{"formula": "H* on Mo(321) with 3.0 pre-adsorbed (CH₃)₃CN* per nm²", "case": "1.67 nm² surface supercell", "xc": "RPBE//rev-vdW-DF2", "remark": "the same calculation in rev-vdW-DF2 missed its lab check on clean surfaces; the layer has a lower arrangement that the search missed; the search may have missed a lower arrangement of the layer; the clean surface's cell may differ in width", "change in adsorption energy relative to the clean surface (positive = weaker binding) [eV]": -0.04}
{"formula": "bare monoclinic-phase HfO₂ (001) substrate", "case": "surface Hf atom (bonded to 6 O, and to F of the adsorbate; 1.1 Å below the adsorbate-free surface's top heavy atom; Hf-O 1.92 to 2.62 Å, Hf-adsorbate F 2.31 Å) beside reacted hexafluorobutadiene (split into C4F4 (on Hf and O) and 2 × F (on Hf)), areal coverage of 0.95 per square nanometer", "xc": "HSE06 ΔSCF on r²SCAN+rVV10 geometries", "remark": "its lab check passed, but had no case like this; the surface is metastable, as it has a lower form; other products may be lower; less sure for a transition metal in a compound", "Hf 4f7/2 core-level shift with respect to the substrate line [eV]": 0.22}
{"formula": "bilayer of SnSSe (S-Sn-Se from the bottom) on GaSe sliding from AbbA BcA to AbbA CaB stacking", "case": "stacking order: bottom → top, anions: uppercase, in-plane lattices: strained to match", "xc": "optB86b-vdW", "remark": "not checked against measurements", "lattice constant [Å]": 3.762, "change in the electrostatic potential step (top vacuum minus bottom vacuum) [mV]": 101.1, "switchable 2D polarisation (half the magnitude of the change in vertical dipole per unit area) [pC/m]": 0.448}
{"formula": "Si(100)-(2×1), with one H on each dimer atom", "case": "one impact of a neutral 5 eV H atom, incident along the normal, aimed at a point 0.1 Å from the highest Si atom, on a line that passes 0.58 Å from H 1.4 Å above the top and 0.10 Å from Si at the top, slab at 0 K, depths below the host's highest atom, negative above it", "xc": "r²SCAN molecular dynamics", "remark": "one trajectory, not a mean", "instantaneous depth of the bombarding particle 11.9 fs into the trajectory [Å]": -1.03, "instantaneous depth of the bombarding particle 14.9 fs into the trajectory [Å]": -1.25, "instantaneous depth of the bombarding particle 22 fs into the trajectory [Å]": -1.86, "instantaneous depth of the bombarding particle 29.4 fs into the trajectory [Å]": -2.47, "instantaneous depth of the bombarding particle 36.9 fs into the trajectory [Å]": -3.11, "instantaneous depth of the bombarding particle 44.8 fs into the trajectory [Å]": -3.76}
{"formula": "cubic yttria", "sg": "#206", "case": "Zn at the Y position, on Y bonded to 6 O at 2.28 Å on average, magnetization 1 μB per cell at charge 0 and 0 μB per cell at charge -1", "xc": "DFT (r2SCAN)", "remark": "the same atoms are lower as another defect; this method missed its lab check", "ε(0/−1) − Ev [eV]": 0.44, "Ec − ε(0/−1) [eV]": 4.23}
{"formula": "the reaction Pt(CH3)2(CO)2* → Pt(CH3)2(CO)* + CO* on Si-terminated PtSi(011) (axes b < a < c) precovered with 5.7 Cl per nm²", "case": "1.58 nm² cell", "xc": "r²SCAN+rVV10//rev-vdW-DF2", "remark": "the same calculation in rev-vdW-DF2 missed its lab check on clean surfaces' barriers; it binds differently on the clean surface", "TS energy shift, covered minus clean surface, gas-referenced [eV]": 2.06}
{"formula": "alpha-quartz SiO2", "sg": "P3221", "case": "C on O's site next to interstitial Cu, in its lowest form at each charge", "xc": "hybrid DFT (HSE06)", "remark": "the spin is unsure; the supercell may bias an open shell's anisotropy; not checked against measurements", "minimum principal component of the elastic dipole tensor, charge state +1, Fermi level at the valence band maximum (positive for expansion) [eV]": 1.8, "elastic dipole P_mid (intermediate eigenvalue, positive for outward expansion of the crystal), charge +1, EF = VBM [eV]": 1.9, "largest principal value of the elastic dipole tensor in charge state +1 with the Fermi level at the VBM (positive for lattice expansion) [eV]": 7.3}
{"formula": "the reaction Al(CH3CH(CH2)CH3)(Cp)* → Al(Cp)* + CH3CH(CH2)CH3* on Al/Ru-terminated RuAl(110)", "xc": "harmonic transition-state theory on r²SCAN+rVV10//rev-vdW-DF2", "remark": "the same calculation in rev-vdW-DF2 missed its lab check on barriers; an adsorbate's ring lies on the surface, and has nearly left its metal; the barrier may be far too high, as the top wasn't joined to the reactant; no saddle, as the path falls straight to the products; the slab's lower magnetic state isn't used", "log10 of the rate constant of the forward reaction in s⁻¹ at 200 °C": 5.5, "log10 of the rate constant of the forward reaction in s⁻¹ at 300 °C": 6.8, "log10 of the rate constant of the forward reaction in s⁻¹ at 400 °C": 7.7, "log10 of the reverse rate coefficient in s⁻¹ per surface site at 300 °C, for unit coverages of the reacting species": 6.8}
{"formula": "polar orthorhombic (Pca21) Hf₀.₅Zr₀.₅O₂ with Tm on 6.25% of the cation sites and compensating vacancies on 1.56% of the O sites", "case": "0 GPa, one Hf₁₅Zr₁₅Tm₂O₆₃ quasirandom supercell, spatially uniform +P to −P switching, tetragonal pathway", "xc": "r²SCAN+rVV10", "remark": "this method missed its lab check; real films switch at far lower fields", "intrinsic Ec from the steepest slope of the path (forward) [MV/cm]": 10.5, "intrinsic coercive field from the maximum slope of the switching path, backward [MV/cm]": 9.0}
{"formula": "Si,Ce-codoped polar orthorhombic Hf₀.₅Zr₀.₅O₂ (Pca2₁) with 6.25% Si and 6.25% Ce on the cation sites", "case": "zero external stress, one Hf₁₄Zr₁₄Si₂Ce₂O₆₄ SQS supercell, one domain, index 1 for the long axis and 3 for the polar axis, pointing along P relative to fluorite", "xc": "DFT (PBEsol)", "remark": "not checked against measurements", "elastic stiffness constant C11 [GPa]": 293, "elastic stiffness constant C22 [GPa]": 327, "elastic stiffness constant C33 [GPa]": 335, "elastic stiffness constant C23 [GPa]": 113, "elastic stiffness constant C13 [GPa]": 102, "elastic stiffness constant C12 [GPa]": 115}
{"formula": "1L Ga₂SeTe₂ (α-In₂Se₃ prototype, bottom→top Te-Ga-Se-Ga-Te)", "case": "in a form that is polar, but stacked as AbBaC, on the polar form's lattice", "xc": "DFT-LDA", "remark": "not checked against measurements; the gap closes away from the polar form, so it's sensitive to the k-mesh", "ΔE_tot w.r.t. the polar polymorph [meV per 5-atom cell]": 26.21}
{"formula": "clean (11̄02) facet of α-phase Al₂O₃", "case": "ordered monolayer of the carboxylic acid C11H5F17O2 (R-COOH → RCOO* + H*, R = 1H,1H,2H,2H-perfluorodecyl, H* on a surface anion), molecular coverage 2.05 nm⁻², 1 per periodic cell", "xc": "rev-vdW-DF2", "remark": "not checked against measurements", "energy change per molecule on reaction of the gas with the uncoated surface (negative if energy is released) [eV]": -3.67, "monolayer formation energy per unit area from the uncoated surface and the gas (negative if favourable) [eV/nm²]": -7.5}
{"formula": "amorphous InGaZnO4", "case": "reaction Zn-O + H2S → Zn-SH + H-O of one molecule with one Zn-O bond, at one 1.97 Å bond picked for a low transition state and for a low product, with the attacked Zn bonded to 4 O, and the leaving O to 2 Zn and 2 In at angles of 84°, 113° and 166° to the bond, at the transition state", "xc": "r²SCAN+rVV10", "remark": "a learned potential made the glass; other bonds change too; the attacked bond doesn't fully break", "q_Bader(attacked Zn) [e]": 1.29, "Bader charge on the leaving O atom [e]": -1.26, "net Bader charge on the reacting molecule's S [e]": -0.30, "Bader charge on the transferred H atom [e]": 0.30}
{"formula": "SiCl4 adsorbed on Si-terminated Mo3Si(110) precovered with 17.7 Mo per nm²", "case": "1.35 nm² cell", "xc": "RPBE//rev-vdW-DF2", "remark": "the same calculation in rev-vdW-DF2 missed its lab check on clean surfaces; an adsorbed state may be short-lived; it may split as it lands", "E_ads (negative if bound) [eV]": 0.00}
{"formula": "the reactant complex of the gas-phase oxidative addition Ir(MeCp) + H2S → IrH(MeCp)(SH)", "case": "triplet", "xc": "ωB97X-D3(BJ)", "r(S–H) of the scissile bond [Å]": 1.35, "Mayer bond order for the sulfur–hydrogen bond that undergoes cleavage in the reaction": 0.93, "d(Ir–S) for the bond formed by the reaction [Å]": 2.27, "Ir-S Mayer bond order (bond formed by the reaction)": 0.89, "d(Ir–H) for the bond formed by the reaction [Å]": 2.99, "Ir-H Mayer bond order (bond formed by the reaction)": 0.00}
{"formula": "bare WC(0001), ending in W", "case": "ordered monolayer of the amine C4H11N (R-NH2 → RNH2*, R = butyl), molecular coverage 5.47 nm⁻², 2 per periodic cell", "xc": "r²SCAN+rVV10 on rev-vdW-DF2 geometries", "remark": "not checked against measurements", "energy change per molecule on reaction of the gas with the uncoated surface (negative if energy is released) [eV]": -1.32, "work function Φ of the uncoated substrate [eV]": 5.15}
{"formula": "clean β-Si₃N₄(0001) surface", "case": "surface N atom (bonded to 3 Si, and to Si of the adsorbate; 1.5 Å below the adsorbate-free surface's top heavy atom) beside the adsorbed product of the step SiCl3* → SiCl2* + Cl* (earlier: Si2Cl6 dissociates at its bond to SiCl3; SiCl3 = trichlorosilyl), areal coverage of 0.67 per square nanometer", "xc": "PBEsol ΔSCF on r²SCAN+rVV10 geometries", "remark": "its lab check passed, but had no case like this; the surface is metastable, as it has a lower form; the product may have lower forms", "EB(N 1s) (adsorbate-free surface E_vac = 0, calibrated to one experimental line) [eV]": 403.94, "N 1s core-level shift with respect to the substrate line [eV]": 1.13}
{"formula": "HfZrO4", "sg": "Pc", "case": "Al on Hf's site next to Y on Hf's site, polar orthorhombic phase, Hf and Zr in alternate (001) planes, charge -1, spin 1/2, about C1 symmetry, nucleus: Zr with 7 O at 2.06 to 2.33 Å, 3.62 Å from the atom with the most spin", "xc": "hybrid DFT (HSE06)", "remark": "this charge is never the stable one; the isotropic part is numerically unsure by about 3 MHz; the isotropic part lacks core polarization", "⁹¹Zr isotropic hyperfine coupling constant [MHz]": 2.30}
{"formula": "self-trapped holes (a peroxide at charge +2) in amorphous In-Ga-Zn oxide (In:Ga:Zn = 2:3:1)", "case": "EF at the CBM, relative to the defect-free film", "xc": "hybrid DFT (HSE06)", "remark": "a learned potential made the glass; not checked against measurements, and a related check on crystals missed", "standard deviation of formation energies over sites, Fermi level at the valence band edge, charge state +2 [eV]": 0.49}
{"formula": "amorphous Ga-Zn oxide (Ga:Zn = 1:1)", "case": "Zn atom (bonded to 4 O; to 3 O without the defect; 2.95 Å from the defect) at an O vacancy holding one H (charge +1; as H on metal; the missing O was bonded to 2 Ga and 1 Zn; nearest metals Ga at 1.8 Å, Ga at 2.7 Å, Zn at 3.0 Å, Zn at 3.5 Å and Ga at 3.6 Å)", "xc": "HSE06 on r²SCAN geometries", "remark": "such values missed their lab check; a learned potential made the glass", "⁶⁷Zn quadrupole coupling constant (C_Q) [MHz]": -29.1}
{"formula": "reaction Ir(EtCp)(chd)* → Ir(EtCp)* + chd* on Ir(100)", "case": "chd: 1,3-cyclohexadiene", "xc": "harmonic transition-state theory on optB88-vdW//rev-vdW-DF2", "remark": "the same calculation in rev-vdW-DF2 missed its lab check on barriers; an adsorbed state has a lower form, perhaps behind a barrier; a much lower path may exist; DFT didn't follow the whole path", "log10 of the rate constant of the forward reaction in s⁻¹ at 200 °C": -13.9, "log10 of the rate constant of the forward reaction in s⁻¹ at 300 °C": -9.3, "log10 of the rate constant of the forward reaction in s⁻¹ at 400 °C": -6.1}
{"formula": "the aqueous cleavage of the Al-P bond of Al(OH)2(H2O)-PH2 (a cluster model of AlP) by HBr", "case": "3 further explicit waters, etchant at 1 mol/L, its parts already together, a path on which the metal first binds the new group", "xc": "PBE0-D3(BJ)/SMD//B3LYP-D4", "remark": "this method missed its lab check; includes the metal's uptake of water; the metal may hold too few waters", "Gibbs energy change ΔG for forming the prereaction complex from the separated reactants at 25 °C [kJ mol⁻¹]": -27.5, "free energy ΔG at 25 °C of the first activated complex, for transfer of H, taking the separated reactants as zero [kJ mol⁻¹]": 3.9, "relative Gibbs free energy of INT1 vs. separated reactants (bond intact, no new non-water group on the metal, 25 °C) [kJ mol⁻¹]": -65.9, "Gibbs energy of the Al–Br bond-forming transition state (TS2) at 25 °C measured from the reactants at infinite separation [kJ mol⁻¹]": -30.6, "ΔG(separated reactants → Int2) at 25 °C, with the bond still intact and a new ligand other than water on the metal [kJ mol⁻¹]": -51.3, "relative free energy of the product complex (PC) at 25 °C, with the sum of the isolated reactants set to zero [kJ mol⁻¹]": -81.7}
{"formula": "reaction ZrBr₄* + H* → ZrBr₃* + HBr* on Al-terminated D023-ZrAl₃(110)", "xc": "rev-vdW-DF2", "remark": "this method puts whole depositions too far uphill", "ΔE of reaction with adsorbates at infinite separation [eV]": 2.23}
{"formula": "a-GaZnO (Ga:Zn = 1:5)", "case": "O atom (bonded to 4 Zn; 2.82 Å from the defect) at an O vacancy holding one H (charge -1; as H on metal; the missing O was bonded to 4 Zn; nearest metals Zn at 1.6 Å, Zn at 1.8 Å, Zn at 1.8 Å, Zn at 2.5 Å and Zn at 3.4 Å)", "xc": "LAK on r²SCAN geometries", "remark": "such values missed their lab check; a learned potential made the glass; metals trap two of the electrons, and in HSE06 such forms are almost never as stable as charge +1", "¹⁷O quadrupolar coupling constant C_Q [MHz]": -2.96}
{"formula": "a-InZnO (In:Zn = 5:1)", "case": "In atom (bonded to 6 O; 3.32 Å from the defect) at interstitial H (charge -1; as H on metal; nearest metals Zn at 1.7 Å, In at 2.0 Å, Zn at 2.5 Å, Zn at 3.2 Å and In at 3.3 Å)", "xc": "DFT (r2SCAN)", "remark": "not checked against measurements; a learned potential made the glass; usually not the lowest form at this charge; without the cell's charged background, about 0.2 eV higher per unit of positive charge; with the core hole its sign may differ", "initial-state In 1s core-level shift (CLS) from the mean In binding energy in the defect-free film [eV]": -0.74, "initial-state In 1s core-level binding energy shift relative to the same atom in the defect-free structure [eV]": -0.01}
{"formula": "α-gallium nitride", "case": "defect pair of Mn at the Ga position and B at the Ga position, charge -1, spin 5/2, about C1 symmetry, nucleus: Ga with 4 N at 1.90 to 1.97 Å, 3.2 Å from the atom with the most spin", "xc": "hybrid DFT (HSE06)", "remark": "the isotropic part lacks core polarization", "smallest-magnitude principal value of the ⁶⁹Ga hyperfine tensor [MHz]": 7.07, "gallium-69 hyperfine parameter along the principal axis of second-strongest coupling [MHz]": 7.91, "largest-magnitude principal value of the ⁶⁹Ga hyperfine tensor [MHz]": 9.12}
{"formula": "reaction Mo((CH3)3CN)(N(CH3)2)2* → Mo((CH3)3CN)(N(CH3)2)* + N(CH3)2* on Mo/Si-terminated tetragonal MoSi2(110)", "xc": "harmonic transition-state theory on RPBE//rev-vdW-DF2", "log10 of the rate constant of the forward reaction in s⁻¹ at 200 °C": 6.4, "log10 of the rate constant of the forward reaction in s⁻¹ at 300 °C": 7.6, "log10 of the rate constant of the forward reaction in s⁻¹ at 400 °C": 8.5, "log10 of the reverse rate coefficient in s⁻¹ per surface site at 300 °C, for unit coverages of the reacting species": 3.2}
{"formula": "TiB₂ (titanium diboride)", "sg": "#191", "case": "Mg diffusion by exchange with a vacancy, at a Ti lattice site with a paired Ti vacancy, rich limits bounded by the pure elements or by spontaneously forming vacancies, no competing compounds included", "xc": "PBEsol on r²SCAN geometries", "remark": "the same calculation in r2SCAN missed its lab check; may not be converged with the cell's size; diffusion in real samples may be far faster", "activation energy of diffusion with equilibrium vacancies, Ti-rich [eV]": 11.59, "activation energy of diffusion with equilibrium vacancies, B-rich [eV]": 8.20}
{"formula": "amorphous phase of In-Ga-Zn-O with 1:2:1 cation stoichiometry", "case": "O atom (bonded to 3 Ga; 2.76 Å from the defect) at interstitial H (charge -1; as a hydroxyl; nearest metals Ga at 2.4 Å, Ga at 2.4 Å, In at 2.8 Å, Ga at 2.9 Å and Ga at 3.0 Å)", "xc": "LAK on r²SCAN geometries", "remark": "such values missed their lab check; a learned potential made the glass; it may ionize in a larger cell; metals trap two of the electrons, and in HSE06 such forms are almost never as stable as charge +1; includes a lasting rearrangement of the glass; the sign means little, as η is near 1", "¹⁷O quadrupolar coupling constant C_Q [MHz]": 5.05}
{"formula": "gas-phase oxidative addition of NH₃ to Mo(CH₂CHCHCH₂)₂ to form MoH(CH₂CHCHCH₂)₂(NH₂)", "xc": "ωB97X-D3(BJ)", "ΔS‡(298 K, 1 bar) from separated reactants on the triplet surface [J/(mol K)]": -150.8, "zero-point component of ΔH‡ for the S = 1 pathway vs. separated reactants [kJ mol⁻¹]": -4.6}
{"formula": "adsorbed Au monomer on compressively strained Cu(100) (1.5%, biaxial)", "xc": "RPBE", "remark": "not checked against measurements", "surface migration energy by the hopping mechanism, easiest direction [eV]": 0.440, "exchange diffusion barrier with a surface atom [eV]": 0.931}
{"formula": "Ga vacancy with added H near the interface of SiO₂ on the polar faces of GaN", "case": "3.3 Å from the SiO₂/Ga-face GaN(0001) interface (interface 1), on the GaN side", "xc": "DFT (r2SCAN)", "remark": "one site in one model; the defect moves or rebonds away from this site; not checked against measurements", "H binding energy at fixed charge state q = +3 (free-atom reference, positive = bound) [eV]": 3.64, "H binding energy at fixed charge state q = +2 (free-atom reference, positive = bound) [eV]": 3.78, "binding energy relative to an isolated H atom (positive if bound) with the Fermi level at the valence band maximum of GaN [eV]": 4.24}